First-principles data

[HSE06 ΔSCF on r2SCAN+rVV10 geometries] bare Si(100), with buckled dimers (p(2×2)), Ge atom (in GeH3; bonded to 3 H, and to Si of the surface) of reacted GeH4 (split into GeH3 (on Si) and H (on Si)), coverage 0.85 per nm² (remark: its lab check passed, but had no case like this; a 3p hole stands in for the 3d one; other products may be lower): Ge 3d5/2 binding energy (referenced to the vacuum level of the adsorbate-free surface, calibrated to one measured line) = 35.11 eV
[optB88-vdW//rev-vdW-DF2] θ-CuAl2(001) slab with Al termination and a CH3 adsorbate layer, cell cross-section 1.46 nm^2 (remark: not checked against measurements): ΔE_ads per adsorbate (mean, 0.7 nm^-2, negative = exothermic) = -2.30 eV, ΔE_ads per adsorbate (mean, 2.7 nm^-2, negative = exothermic) = -2.32 eV, ΔE_ads per adsorbate (mean, 5.5 nm^-2, negative = exothermic) = -2.31 eV, ΔE_ads per adsorbate (mean, 8.2 nm^-2, negative = exothermic) = -2.20 eV, ΔE_ads per adsorbate (mean, 9.6 nm^-2, negative = exothermic) = -2.03 eV
[DFT-LDA] antipolar Pbca phase of Hf0.5Zr0.5O2 with Al substituted on 6.25% of the cation sites and 1.56% of the O sites vacant for charge compensation, 0 GPa, Hf15Zr15Al2O63 quasirandom supercell, single configuration (remark: not checked against measurements): energy relative to the polar o-phase (Pca2_1) = -1.6 meV per formula unit
[HSE] N3≡Ga• dangling bond near the SiO2/Al0.25Ga0.75N polar-face interfaces, 0.6 Å into the Al0.25Ga0.75N from interface 1, the metal face, (0001), of Al0.25Ga0.75N against SiO2, total charge +1, reaction: Ga-H + H on an anion → bare Ga + H2 (remark: one path at one site in one model; the reactants have a lower arrangement; not checked against measurements): energy of the reaction's starting state measured from an isolated uncharged dangling bond, H2 in vacuum and a hole at the Al0.25Ga0.75N valence-band top = -3.08 eV
[r2SCAN+rVV10] Hf0.5Zr0.5O2 in the orthorhombic Pbcn structure with 3.12% Lu and 3.12% Ta substitution on the cation sublattice, 0 GPa, Hf15Zr15LuTaO64 quasirandom supercell, single configuration: CN_eff(Lu) = 5.9, mean bond length at Lu sites = 2.190 Å, CN_eff(Hf) = 5.8, mean bond length at Hf sites = 2.080 Å, CN_eff(Zr) = 5.8, mean bond length at Zr sites = 2.095 Å
[optB88-vdW//r2SCAN+rVV10] amorphous SiO2 surface with an OH density of 4.1 nm⁻², reaction O-H* + HfCl4 → O-HfCl3* + HCl at a full inhibitor layer of bis(dimethylamino)dimethylsilane (bound by SiMe2(NMe2)2 + H* → SiC4H12N* + C2H7N; 2.1 per nm²), simulation cell cross-section 1.45 nm² (remark: not checked against measurements; one patch of a glass that a learned potential made; the slab has a lower form): ΔEr for forming the adsorbed products from the non-interacting reactants = -0.81 eV, ΔE_rxn (separated reactants → separated products) = -0.36 eV
[ωB97M-V//r2SCAN+rVV10] Al(NMe2)3 adsorbed on Si0.5Ge0.5(100)-(2×1), with one H on each dimer atom, coverage 0.82 per nm², reacted: 1 of its N on 1 Si, its Al on 1 Ge, inserted into a surface bond, and in the surface 1 Ge-Si bond opened (remark: not checked against measurements; one random arrangement of the alloy; counts from the monomer, though the vapour can be largely dimers; other products may be lower): adsorption energy with surface reaction, referenced to the gas-phase molecule (exothermic negative) = -1.18 eV
[r²SCAN] InGaZnO4 quenched into the amorphous state at 3 K ps⁻¹, Zn atom (bonded to 4 O; 2.32 Å from the defect) at interstitial H (charge +1; as a hydroxyl; nearest metals Zn at 2.3 Å, Ga at 2.4 Å, In at 2.5 Å, In at 2.8 Å and Zn at 3.0 Å) (remark: such values missed their lab check; a learned potential made the glass; includes a lasting rearrangement of the glass; the sign means little, as η is near 1): ⁶⁷Zn quadrupolar coupling constant C_Q = 24.0 MHz, asymmetry ηQ of the quadrupole coupling tensor = 0.91
[r²SCAN] P at an interstitial site in the Σ3(111)[1-10] symmetric tilt grain boundary of bcc W, 30-site bicrystal, 4.5 Å wide at its narrowest, GBs every 14 Å, one P atom per 0.17 nm² of GB, strained along the GB normal at 0 K with lateral lattice constants fixed, ε = 0 at the pristine bicrystal length, positive = tensile: normal component of stress at 0% extension = -15.5 GPa, normal component of stress at 3% extension = -2.5 GPa, normal component of stress at 6% extension = 7.7 GPa, normal component of stress at 9% extension = 16.3 GPa, normal component of stress at 12% extension = 22.5 GPa, normal component of stress at 12.75% extension = 22.6 GPa
[r2SCAN ΔSCF on r2SCAN+rVV10 geometries] bare Cu(111), O atom (bonded to Ru) of intact adsorbed RuO4, coverage 1.14 per nm² (remark: not checked against measurements; a charge-transfer final state, so the main line may lie higher): O 1s binding energy plus the adsorbate-free surface's work function minus the 1s binding energy of O bonded to Ru in gaseous RuO4 = -4.95 eV, O 1s final-state shift (screening part only) vs. Ru-bonded O in RuO4(g), after adding the adsorbate-free surface work function = -3.31 eV
[r²SCAN] W at the Σ5 (210)[001] symmetric tilt grain boundary in bcc Mo, substituting on the most open Mo site, one solute atom per 0.89 nm² (remark: this method missed its lab check): ΔE_seg (bulk Mo substitutional reference, negative = exothermic segregation) = 0.11 eV
[r2SCAN+rVV10] clean GaAs(001) with the β2(2×4) reconstruction, reaction H2S(g) → SH* + H* (dissociative adsorption; SH goes to the Ga atom and H to the As atom) at a threefold atom at the trench's edge and the dimer atom that it bears (bare Ga and bare As), periodic surface cell, 2.55 nm²: ZPE contribution to the surface reaction barrier Ea, referenced to the adsorbed reactant = -0.09 eV, zero-point energy correction to the transition-state energy relative to the separated reactants = -0.03 eV, ZPE(adsorbed state before reaction) − ZPE(separated reactants) = 0.07 eV, zero-point energy correction to the reaction energy from the separated reactants to the product = 0.05 eV
[PBE0-D3(BJ) on r2SCAN+rVV10 geometries] amorphous phase of Si3N4, one H2 molecule, at the bottleneck of one simulation cell, within a ring of 5 Si and 5 N, centered 1.87 Å from the nearest atom of the unperturbed glass, shortest contact H···N 1.94 Å (remark: not checked against measurements; a learned potential made the glass; for the intact gas, which may also react with the glass): permeation activation energy EP (maximum along the most favorable pathway through the glass, measured from the free gas) = 1.74 eV, migration barrier from the lowest-energy site to the highest saddle point on the most favorable path through the glass = 1.84 eV
[ωB97M-V//ωB97X-D3(BJ)] reaction IrF(CO)3(g) + e⁻ → Ir(CO)3⁻(g) + F(g) (remark: not checked against measurements; far from the other functionals): 0 K thermochemical limit for the reaction = 2.29 eV
[r2SCAN+rVV10] atomic F adsorbed on hydroxylated monoclinic HfO2(-111), with 2.3 terminal OH and 2.3 bridging OH per nm², 0.76/nm² coverage: E_def,surf = 2.00 eV, adsorbate-surface interaction energy relative to the deformed fragments = -4.98 eV, dispersion component of the adsorption energy from the nonlocal correlation functional = -0.11 eV, ΔZPE of adsorption = 0.06 eV, highest-frequency harmonic mode of the adsorbate = 440 cm⁻¹
[RPBE] Cl impurity at the Σ9 (114)[1-10] symmetric tilt grain boundary in face-centered cubic Ir, A = 1.25 nm² per solute (remark: only its sign in r2SCAN was checked against measurements; the parted cell's thin grains changed as it relaxed): Rice-Wang strengthening energy per solute atom (positive = strengthening, negative = embrittling), solute in its most stable site on either fracture surface = -4.55 eV
[r²SCAN] H interstitial in 5:1:3 (In:Ga:Zn) amorphous In-Ga-Zn oxide, 0 charge state, H–Zn and H–In bond lengths 1.69 and 2.20 Å, shortest H···O distance 2.42 Å (remark: a learned potential made the glass): Bader charge on H = -0.14 e
[harmonic transition-state theory on rev-vdW-DF2] reaction H2* → 2 H* on Ru(0001) precovered with 2.5 chd per nm², 1.59 nm² cell, chd: 1,3-cyclohexadiene (remark: this method missed its lab check on clean surfaces' barriers): log₁₀(k_−1/s⁻¹), reverse step, per site with θ = 1 for each reacting adsorbate, T = 300 °C = 7.0, log10 of the reactive sticking probability at 300 °C, assuming no blocking by the layer = -0.1
[r2SCAN-D4//PBE0-D3(BJ)] gas-phase reaction InH2(nPr) → InH2 + nPr (remark: not checked against measurements): bond dissociation enthalpy at 298 K = 223.8 kJ mol⁻¹
[rev-vdW-DF2] O on N's site in free-standing monolayer h-BN (remark: not checked against measurements): formation energy when neutral (from O2 gas and N2 gas) = 1.35 eV
[r2SCAN+rVV10] atomic H adsorbed on bare CoSi2(111), ending in a Si-Co-Si trilayer, 0.91/nm² coverage: E_def,surf = 0.06 eV, adsorbate-surface interaction energy relative to the deformed fragments = -3.01 eV, dispersion component of the adsorption energy from the nonlocal correlation functional = -0.03 eV, ΔZPE of adsorption = 0.18 eV, highest-frequency harmonic mode of the adsorbate = 1558 cm⁻¹
[r²SCAN] Si atom occupying an Ta site in amorphous Ta50N32O18, unweighted average over sites (remark: not checked against measurements; a learned potential made the glass; some hops don't start from their lowest state; sites were chosen for an easy hop of the host's atom): barrier to jump into a neighbouring Ta vacancy = 1.41 eV
[HSE06 ΔSCF on r2SCAN geometries] amorphous 2:3:1 indium-gallium-zinc oxide, O atom (of a hydroxyl; neighbours Ga at 1.93 Å (which has 4 O), In at 2.17 Å (6 O); H at 0.986 Å; 0.99 Å from the defect) at interstitial H (charge -1; as a hydroxyl; nearest metals Ga at 2.4 Å, In at 2.6 Å, Ga at 2.6 Å, In at 3.0 Å and Zn at 3.1 Å) (remark: a learned potential made the glass; metals trap two of the electrons, and in HSE06 such forms are almost never as stable as charge +1; without the cell's charged background, about 0.2 eV higher per unit of positive charge): ΔBE(O 1s) relative to the O mean in the defect-free film = 0.61 eV
[GGA-PBEsol] Co5 cluster adsorbed on clean MgO(100), adsorption only, no surface reaction (remark: the same calculation in r2SCAN+rVV10 missed its lab check; the flat form isn't level): energy of the heaped or upright form less the flat-lying form = -1.08 eV
[r2SCAN+rVV10//rev-vdW-DF2] surface reaction Ti(NH)Cl3_ads → TiCl3_ads + NH_ads at the N/Ti-terminated (100) surface of TiN (remark: this method puts whole depositions too far uphill): reaction energy at infinite separation of the adsorbed species = 2.00 eV
[LAK on r2SCAN geometries] Fd-3m Ge_(1−x)B_x with x = 1.56% (6.8×10²⁰ substitutional B atoms per cm³), neutral dopants arranged periodically, fixed undoped r2SCAN cell, without spin-orbit interaction, Ec evaluated at L (remark: not checked against measurements): EV − EF (undoped host with the same number of holes in jellium) = 0.321 eV
[binary-encounter-Bethe (BEB) theory on Hartree-Fock orbitals with an ωB97M-V threshold] gaseous FeCp, name: (cyclopentadienyl)iron (remark: not checked against measurements; Hartree-Fock's electronic state may differ from DFT's; a ground state's spin is unsure): total electron-impact ionization cross section at 50 eV = 13.7 Å², total electron-impact ionization cross section at 70 eV = 14.3 Å², total electron-impact ionization cross section at 100 eV = 13.8 Å², total electron-impact ionization cross section at 200 eV = 11.1 Å², total electron-impact ionization cross section at 500 eV = 6.66 Å², total electron-impact ionization cross section at 1000 eV = 4.10 Å²
[r²SCAN] titanium trialuminide (TiAl3) (I4/mmm, no. 139), vacancy-mediated Sn diffusion, Al sublattice, paired with V_Al, rich limits at the elemental references or the onset of spontaneous vacancy formation, other compounds not considered (remark: this method missed its lab check; an upper bound; diffusion in real samples may be far faster): Q with thermal equilibrium vacancies (Ti-rich limit) = 2.71 eV, Q with thermal equilibrium vacancies (Al-rich limit) = 3.29 eV
[LC-ωPBE-D3(BJ)/SMD//B3LYP-D4 with no outer waters] aqueous conversion of [WO2Cl(OH)3]²⁻ (distorted octahedral, singlet) to [WO3Cl(OH)]²⁻ (trigonal bipyramidal, singlet), balancing H2O in the liquid state (remark: not checked against measurements): standard free energy change ΔG° at 25 °C = 8.8 kJ mol⁻¹
[HSE] monoclinic zirconia (P2_1/c, no. 14), N–vacancy defect pair (N_O–V_O), charge 0, spin 1/2, on the O site with 4 Zr at a mean 2.21 Å and the O site with 3 Zr at a mean 2.09 Å, about C1 symmetry, nucleus: Zr with 5 O at 2.06 to 2.29 Å and 1 N at 2.09 Å, 3.48 Å from the atom with the most spin (remark: hardly checked against measurements for such a metal; the orbital term is left out, and may be large; the isotropic part lacks core polarization): b(⁹¹Zr) (axial hf coupling, A∥ = a + 2b) = -8.87 MHz
[r²SCAN] amorphous 1:4:1 indium-gallium-zinc oxide, In atom (neighbours O at 2.07, 2.11, 2.16, 2.25 and 2.37 Å; nearest metal Zn at 3.15 Å; 6.42 Å from the defect) at an O vacancy holding one H (charge 0; as H on metal; the missing O was bonded to 3 Ga; nearest metals Ga at 1.8 Å, Ga at 2.0 Å, Ga at 2.3 Å, In at 2.9 Å and Zn at 3.1 Å) (remark: a learned potential made the glass; the structure isn't a minimum in HSE06; this form is never the stable one in HSE06): s-orbital spin population in the atom's PAW sphere = 0.002 electrons, l = 1 projected spin population in the atom's PAW augmentation sphere = 0.001 electrons, nd↑ − nd↓ in the atom's PAW sphere = 0.001 electrons
[scalar-relativistic PBE0] pair of neutral Br atoms in vacuum, lowest electronic state found, relative to the separated-atom limit (remark: not checked against measurements): energy relative to the separated atoms at R = 0.7 Å = 614.6 eV, energy relative to the separated atoms at R = 0.8 Å = 368.9 eV, energy relative to the separated atoms at R = 0.9 Å = 234.4 eV, energy relative to the separated atoms at R = 1 Å = 153.9 eV, energy relative to the separated atoms at R = 1.1 Å = 101.9 eV, energy relative to the separated atoms at R = 1.2 Å = 67.04 eV